Calculated properties

| Compound | Case | Theory | Remark | Result |
|---|---|---|---|---|
| interstitial O in amorphous In-Ga-Zn oxide (In:Ga:Zn = 1:3:6) | at a site where it rests at charge 0 as a peroxide ion, with O bonded to Ga at 1.95 Å, Zn at 2.00 Å, Zn at 2.23 Å, and O bonded to In at 2.31 Å, In at 2.36 Å, Fermi level at the conduction band minimum, against ½O2 | HSE | a learned potential made the glass; not checked against measurements, and a related check on crystals missed; a single hole may be bound too weakly; one site in one model | E_form, charge state -1 0.40 eV |
| reactant complex of the gas-phase ligand exchange SiH3N(CH3)2 + Al(N(CH3)2)3 → SiH2(N(CH3)2)2 + AlH(N(CH3)2)2 | total electron spin 0 | PW6B95-D3(BJ)//ωB97X-D3(BJ) | not checked against measurements | ΔH_298 with respect to the isolated reactants -86.1 kJ/mol |
| c-BP | Cr_i, 1e20 neutral defects per cm³ at 300 K, in the relaxation time approximation | r²SCAN + T-matrix and Boltzmann transport | this method missed its lab check | upper cutoff frequency for 50% of the cumulative phonon thermal conductivity 3.3 THz; phonon mean free path ℓ at which the normalised accumulated κ is 50% 830 nm |
| the gas-phase ion-pair formation e⁻ + borazine → H5B3N3⁺ (SMILES [B]1NBNBN1) + H⁻ + e⁻ | - | ωB97M-V//ωB97X-D3(BJ) | not checked against measurements | thermodynamic energy threshold E_thr at 0 K 10.45 eV |
| SiO2 with an underlying Si3N4 layer | N atom (bonded to 1 H at 1.03 Å and 3 Si at 1.81 to 2.06 Å; 4.8 Å from the defect's centre; 3.2 Å into the amorphous Si3N4 from the interface) at an N vacancy (charge +1; 5.8 Å into the amorphous Si3N4 from the interface) in a stack | r²SCAN ΔSCF on HSE06 geometries | atoms' shifts narrowly missed their lab check; one small model of the interface; atoms move off their sites | change in the same atom's N 1s binding energy on introducing the defect 2.09 eV |
| one Li atom on a free-standing 1H-MoTe2 sheet with an O impurity on one Te site of the upper surface | - | rev-vdW-DF2 on r²SCAN+rVV10 geometries | not checked against measurements | crossing barrier from the upper face to the lower face, with the landed adatom as initial state 2.82 eV; crossing barrier from the lower face to the upper face, with the landed adatom as initial state 2.16 eV |
| tBuOH adsorbed on bare Ir(111) | molecular adsorbate, areal density 0.98 nm⁻² | rev-vdW-DF2 | the same calculation in r2SCAN+rVV10 missed its lab check | E_slab+ads − E_slab − E_ads,free -0.79 eV |
| gaseous Ni(CO)3(NH3) | name: amminetricarbonylnickel | PBE0-D3(BJ)//ωB97X-D3(BJ) | not checked against measurements; the double hybrid and the other functionals disagree | IP_vert 7.47 eV; IE_ad 6.95 eV |